According to HSE06, Mg5RhCu (C2/m) has a computed band gap of 0.00 eV.